Simulation summary

| Crystal | System | Functional | Remark | Result |
|---|---|---|---|---|
| reaction Rh(acac)(CO)* → Rh(acac)* + CO* on Rh(111) | acac: acetylacetonate | optB88-vdW//rev-vdW-DF2 | the same calculation in rev-vdW-DF2 missed its lab check | transition-state energy relative to the adsorbed reactant 0.51 eV |
| BF(ads) → B(ads) + F(ads) on Mo(321) with 23.4 B atoms per nm² preadsorbed | 1.11 nm² cell | RPBE//rev-vdW-DF2 | the layer has a lower arrangement that the search missed | transition-state energy relative to the adsorbed reactant 1.14 eV; ETS(covered) − ETS(clean), both relative to the gas phase 0.78 eV |
| reaction Ti(N(CH3)2)2(Cp)* → Ti(N(CH3)2)(Cp)* + N(CH3)2* on Al-terminated γ-TiAl(110) | - | rev-vdW-DF2 | this method missed its lab check; the program warned about an electronic state | transition-state energy relative to the adsorbed reactant 0.60 eV |
| the reaction CH2C(C)C(CH2)CH2* → CH2CCH2* + CH2CC* on Al-terminated RuAl(100) | - | r2SCAN+rVV10//rev-vdW-DF2 | the same calculation in rev-vdW-DF2 missed its lab check | transition-state energy relative to the adsorbed reactant 1.60 eV |
| dissociation of adsorbed CH2CCHC into adsorbed CHCCHC and H on Ru(0001) | - | rev-vdW-DF2 | this method missed its lab check | transition-state energy relative to the adsorbed reactant 0.44 eV |
| reaction Mo((CH3)3CN)2(N(CH3)2)2* → Mo((CH3)3CN)2(CH3NCH2)(N(CH3)2)* + H* on Si-terminated tetragonal MoSi2(112) | - | rev-vdW-DF2 | this method missed its lab check; the surface itself rearranges; the barrier may be far too high, as the path may not begin at the reactant's lowest pose | transition-state energy relative to the adsorbed reactant 1.36 eV; Ea,app (from the gas-phase reactant) -1.72 eV |
| hydrogen loss from adsorbed CH3CH2C (CH3CH2C* → CH3CHC* + H*) on the Ni/Si-terminated NiSi(010) slab with bulk axes b < a < c | - | rev-vdW-DF2 | this method missed its lab check | transition-state energy relative to the adsorbed reactant 0.57 eV |
| the reaction MoH(Cp)* → Mo(Cp)* + H* on Mo/N-terminated β-Mo2N(001) | - | optB88-vdW//rev-vdW-DF2 | the same calculation in rev-vdW-DF2 missed its lab check | transition-state energy relative to the adsorbed reactant 0.53 eV |